Calculated properties

MgAg6O4 (P63mc) / DFT (PBE) / density: 7.633 g/cm³ / average distance from each atom to its closest neighbor: 2.189 Å / length of lattice vector a: 7.705 Å / lattice constant c: 6.224 Å / average distance from the Ag site to its first coordination shell: 2.438 Å
Co4Li3O4F3 (I4/mmm), -1% biaxial strain parallel to (001) / PET-OMat-S (machine-learned potential) / V/N: 9.3 Å³/atom
InScY2N4 (P4mm) / r2SCAN meta-GGA (remark: without LO-TO splitting) / maximum zone-center phonon frequency (no LO-TO splitting): 620 cm-1
HfGeO4 (Pmmn) / MACE-MPA-0 (machine-learned potential) (remark: doubtful: it relaxed to a cell whose proportions differ from the given one's by over 8%) / frequency of the lowest Γ-point optical mode (negative values denote imaginary frequencies): -113.7 cm-1